Simulation summary

Task: estimate the DFT (r2SCAN) result for the Ni-doped Σ3 (111)[1-10] coherent twin grain boundary of fcc Cu (1.51 at/nm² of solute) (remark: this method missed its lab check; the solute's site lies off the boundary plane).
Answer: ΔE_seg of the lowest-energy segregation site vs. the most stable bulk Cu site (negative = favourable) 0.01 eV